Compound  Symmetry  System  observed  Functional  Remark  Calculated band gap [eV]
B2NP  Pmm2  -  -  LDA  -  0.32
TiZrN2  P4/mmm  -  -  PBEsol  -  0.00
HfSiO4 (hafnium orthosilicate)  Cmc21  -  HfSiO4 (amorphous): band gap 6.0 eV  PBE  -  4.81
AuSbTe2  P3m1  -  -  LAK  -  0.00
CuGaO2 (copper(I) gallium oxide)  Cmc21  external pressure of 7.5 GPa  CuGaO2 (phase not stated) at ambient pressure: optical gap 3.6 eV (direct absorption edge, at F and L points)  PBEsol+U  doubtful: so small a gap may close between the k-points  0.09
Ta6CN2  P312  -  -  PBEsol  -  0.00
antiperovskite Ca3SnO  -  -  -  r2SCAN  doubtful: the gap is so narrow that the bands may be crossed or inverted  0.14
wurtzite aluminium antimonide  -  -2.25% uniaxial strain parallel to [0001]  unstrained AlSb (phase not stated): band gap 1.6 eV (indirect, approximate absorption edge, optical absorption)  r2SCAN  -  1.17